DFT results

With rev-vdW-DF2, we obtain for the decomposition of chemisorbed or physisorbed AlHF2 to surface-bound AlF2 and H on Al/Ni-terminated NiAl(110) a length of the breaking Al-H bond in the transition state of 2.48 angstrom, a modulus of the imaginary harmonic frequency of the transition structure on a rigid slab of 233 1/cm, a net adsorbate charge at the transition state from Bader analysis of -0.18 e and a change in forward activation energy on including zero-point energy of -0.05 eV.